Simulation summary

At the r²SCAN+rVV10 level, Cs3Pm3PuS8 (R-3m) shows a total magnetic moment μ_tot excluding 4f electrons of 0.00 μB per formula unit.
According to r²SCAN+rVV10, CsPbBr3 (P4/mbm) has a calculated minimum vertical band gap in the presence of SOC of 1.08 eV.
At the r2SCAN meta-GGA level, MoCoZn2 (#99) shows a number of electrons in occupied 4d states per Mo atom of 5.6, an EF-referenced center of mass of the occupied Mo 4d partial DOS of -2.66 eV, a number of electrons in occupied 3d states per Co atom of 7.8, an EF-referenced center of mass of the occupied Co 3d partial DOS of -2.62 eV, a number of electrons in occupied 3d states per Zn atom of 10 and an EF-referenced center of mass of the occupied Zn 3d partial DOS of -7.71 eV.
At the r2SCAN meta-GGA level, Ca2PdAg (#123) shows a reflectance at a wavelength of 450 nm of 55 %, a reflectance at a wavelength of 550 nm of 72 %, a reflectance at a wavelength of 633 nm of 76 % and a reflectance at a wavelength of 650 nm of 77 %.